Simulation summary

| crystal | system | functional | remark | result |
|---|---|---|---|---|
| acac(ads) + N2H4(ads) → Hacac(ads) + NH2NH(ads) on Ru(0001) | Hacac: acetylacetone (enol), acac: acetylacetonate | harmonic transition-state theory on optB88-vdW//rev-vdW-DF2 | the same calculation in rev-vdW-DF2 missed its lab check on barriers; close to its periodic image, so may depend on the cell's size; a lower minimum lies just before the saddle | log10 of the forward rate constant in site⁻¹ s⁻¹ at 200 °C and unit coverages 12.0; log10 of the forward rate constant in site⁻¹ s⁻¹ at 300 °C and unit coverages 12.0; log10 of the forward rate constant in site⁻¹ s⁻¹ at 400 °C and unit coverages 12.0 |
| H-elimination step cyclo[CH(O)CHCHCHCH]* → cyclo[CCHCH(O)CHCH]* + H* on an Mo(321) slab | - | harmonic transition-state theory on RPBE//rev-vdW-DF2 | - | lg(k_fwd/s⁻¹) at 200 °C 3.8; lg(k_fwd/s⁻¹) at 300 °C 5.5; lg(k_fwd/s⁻¹) at 400 °C 6.6; log10 of the reverse rate constant in s⁻¹ at 300 °C, per site at unit coverages 5.9 |